According to r2SCAN, HgLiCsSe$_2$ (I-4m2, tetragonal) has a cell volume per atom of 29 Å3/atom.
According to SG4, Al$_4$CoRh$_2$Pt (C2/m, monoclinic) has a cell volume per atom of 13 Å3/atom.
At the PET-OMat-S (machine-learned potential) level, Nb$_2$AgCuCs$_4$S$_8$ (F222, orthorhombic) shows a cell volume per atom of 33 Å3/atom.
At the r2SCAN level, BaCs$_2$I$_4$ (C2/m, monoclinic) shows a cell volume per atom of 53 Å3/atom.
At the r2SCAN level, ZrSc$_3$Mg$_2$ (P4/mmm, tetragonal) shows a cell volume per atom of 24 Å3/atom.
At the PBEsol level, DyLiCs$_2$Br$_6$ (P4/mmm, tetragonal) shows a cell volume per atom of 33 Å3/atom.
At the BEEF-vdW level, Sc$_4$CS$_3$ (I4/mmm, tetragonal) shows a cell volume per atom of 17 Å3/atom.
At the r2SCAN level, Au$_2$CsP (Cmcm, orthorhombic) shows a cell volume per atom of 32 Å3/atom.